Crystal  System  Theory  Remark  Core-level Zr 3d5/2 binding energy (from the vacuum level of the adsorbate-free surface, calibrated to one measured line) [eV]
hydroxylated ($\bar{1}$11) surface of monoclinic ZrO$_{2}$ with 4.5 bridging OH groups per nm²  surface Zr atom (bonded to 6 O, and to O of the adsorbate; 1.5 Å below the adsorbate-free surface's top heavy atom; one of 2 alike) beside intact adsorbed RuO4, coverage 0.75 per nm²  r²SCAN ΔSCF on r²SCAN+rVV10 geometries  its lab check passed, but had no case like this; its calibration, in a metal, may not carry over; a bond of the surface opens; less sure for a transition metal in a compound  186.07